DFT results

Task: estimate the BEEF-vdW result for Ru<sub>2</sub>Cu<sub>7</sub>Al<sub>3</sub> (#119) (biaxially strained by +3% in the (001) plane).
Answer: near-Fermi-level density of states (DOS, window half-width ≈ 0.4 eV) 0.446 states/eV per atom and highest spin magnetic moment among all atomic sites 0.001 μB

Task: estimate the MGGAC result for Hf<sub>2</sub>Zr<sub>2</sub>NbS<sub>10</sub> (#156) (biaxially strained by -0.5% in the (0001) plane).
Answer: near-Fermi-level density of states (DOS, window half-width ≈ 0.4 eV) 0.181 states/eV per atom

Q: What does HSE give for NbO2 (Pa-3)?
A: The near-Fermi-level density of states (DOS, window half-width ≈ 0.4 eV) is 0.527 states/eV per atom.

Q: What does r2SCAN+SOC give for EuS<sub>2</sub> (#14)?
A: The near-Fermi-level density of states (DOS, window half-width ≈ 0.4 eV) is 1.246 states/eV per atom, the highest spin magnetic moment among all atomic sites is 6.171 μB and the highest atom-resolved orbital moment m<sub>L</sub> in absolute value is 0.541 μB.

Task: estimate the GGA-PBEsol result for Fe<sub>3</sub>Co<sub>4</sub>Ni<sub>5</sub> (#25) (biaxially strained by +1% in the (001) plane).
Answer: near-Fermi-level density of states (DOS, window half-width ≈ 0.4 eV) 0.924 states/eV per atom, spin polarization ratio near the Fermi energy -41.57 %, highest spin magnetic moment among all atomic sites 2.693 μB, total energy per atom referenced to zero strain 1.742 meV/atom and average in-plane stress (tensile positive) 2.684 GPa

Q: What does r²SCAN give for PdNi<sub>5</sub>Te<sub>6</sub>Se<sub>2</sub> (#160) (at a pressure of 1.5 GPa)?
A: The near-Fermi-level density of states (DOS, window half-width ≈ 0.4 eV) is 0.575 states/eV per atom.

Q: What does GGA-PBEsol give for Sr<sub>3</sub>RuFe<sub>2</sub>O<sub>9</sub> (#164) (biaxially strained by -0.5% in the (11-20) plane)?
A: The near-Fermi-level density of states (DOS, window half-width ≈ 0.4 eV) is 0.397 states/eV per atom, the spin polarization ratio near the Fermi energy is 25.18 %, the highest spin magnetic moment among all atomic sites is 2.761 μB, the total energy per atom referenced to zero strain is 0.648 meV/atom and the average in-plane stress (tensile positive) is -1.634 GPa.

Q: What does rev-vdW-DF2 give for TiSn<sub>2</sub>PtSe<sub>8</sub> (#8)?
A: The near-Fermi-level density of states (DOS, window half-width ≈ 0.4 eV) is 0.333 states/eV per atom.